Calculated properties

Ba3OTe2 (P-3m1) by LDA (remark: doubtful: it includes the strain energy of another functional's geometry) → ΔHf -1.94 eV/atom
BaAgIn2 (R3m, no. 160) by MS0 → ΔHf -0.42 eV/atom
RhSc2AlS6 (R-3, no. 148) by r2SCAN → ΔHf -1.47 eV/atom
RbNaSe (P4/nmm, no. 129) by PET-OMat-S (machine-learned potential) → ΔHf -1.09 eV/atom
ordered Ba0.75Sr0.25O (Cmmm, no. 65) by PBEsol+D3 → ΔHf -2.88 eV/atom
GeBi2S4 (R-3m, no. 166) by optB86b-vdW (remark: doubtful: it includes the strain energy of another functional's geometry) → ΔHf -0.47 eV/atom
La4Pt2SiGe5 (Fmm2) by HSE06 → ΔHf -1.06 eV/atom
Ba2Ru (P63mc, no. 186) by PBEsol → ΔHf 0.53 eV/atom
In4Al2PBi5 (P3m1, no. 156) by r2SCAN → ΔHf -0.02 eV/atom
TaRhNi (P63/mmc) by r2SCAN → ΔHf -0.44 eV/atom
Ba2BiSbO6 (C2/m) by r2SCAN+D4 → ΔHf -2.29 eV/atom
MoVCu2Ge4 (P4mm, no. 99) by LDA (remark: doubtful: it includes the strain energy of another functional's geometry) → ΔHf -0.12 eV/atom
ScGa2AlN4 (R-3m, no. 166) by SCAN (remark: doubtful: it includes the strain energy of another functional's geometry) → ΔHf -0.96 eV/atom
Ti6IrBi (Pm-3) by PBEsol → ΔHf -0.38 eV/atom
NbMoSSe3 (P3m1, no. 156) by LDA (remark: doubtful: it includes the strain energy of another functional's geometry) → ΔHf -0.89 eV/atom
ZrNiSi (P63mc, no. 186) by SOGGA → ΔHf -0.96 eV/atom